DFT results

crystal & symmetry & system & functional & remark & substitution energy [eV] \\
\hline
ZrHfN & P3m1 & fluorine dopant on a nitrogen site ($\mathrm{F_{N}}$), 1-in-9 replacement & PBEsol & - & 0.5 \\
MgZnO2 & P2/m & Se substituting for O (next to 4 Mg and 2 Zn), 1 in 16 & MACE-MPA-0+D3(BJ) (machine-learned potential) & doubtful & 6.0 \\